Computed values

Hf2CN [R-3m, no. 166] by rSCAN → density of states N(E) averaged over approximately EF ± 0.4 eV 0.206 states/eV per atom
Ta4ZnSiC2 [P-6m2, no. 187], neutral N interstitial (N(i)), 32-atom cell by vdW-DF2 → density of states N(E) averaged over approximately EF ± 0.4 eV 0.388 states/eV per atom
NbO [Pm-3m, no. 221], B at the O position (BO), 1 in 12 by DFT (PBEsol) → density of states N(E) averaged over approximately EF ± 0.4 eV 0.337 states/eV per atom
CrAsBr [P3m1, no. 156] by DFT-LDA → density of states N(E) averaged over approximately EF ± 0.4 eV 0.467 states/eV per atom, DOS spin polarization near EF 64.45 %, maximum site-projected spin moment 2.758 μB